Calculated properties

| Formula | Symmetry | Case | Theory | Result |
|---|---|---|---|---|
| AsNV$_3$ | No. 63 | carbon at the nitrogen position, sublattice concentration 1/6 | DFT-LDA | mean density of states in a window of roughly ±0.4 eV centred on E$_F$ 0.908 states/eV per atom |
| V$_2$W | No. 164 | - | r2SCAN meta-GGA | calculated bandgap energy 0.00 eV |